α-cristobalite SiO2(101) with 4.9 single silanols per nm², C atom (in C7H20HfN3; bonded to 3 H and C; one of 2 alike) of the adsorbed product of the step O-Hf(NEtMe)3* + MeNH2 → O-Hf(NHMe)(NEtMe)2* + HNEtMe (earlier: Hf(NEtMe)4 binds at O-H and loses NEtMe as HNEtMe), coverage 0.61 per nm²
functional: r2SCAN+rVV10
remark: the product may have lower forms
interatomic distance between bonded C and H atoms: 1.09 Å
C–C bond length: 1.52 Å
z − z(top heavy atom of the adsorbate-free surface): 1.7 Å